First-principles data

- GeO₈Sn₃ (space group Immm, no. 71): HSE06@PBE computed electronic band gap 2.72 eV
- CoMnNiPt (space group Pmmm, no. 47), (001) in-plane biaxial strain of +1.5%: PBE magnetic moment 1.13 μ_B/atom
- Ba₃O₉SnTi₂ (space group Cmmm, no. 65), under 5 GPa: PBE atomic volume 13.2 Å3/atom
- alpha-quartz O₂Si, (0001) in-plane biaxial strain of +1%: LDA computed electronic band gap 7.07 eV; vs experiment: unstrained O2Si (quartz, P3121): band gap 9.0 eV (approximate)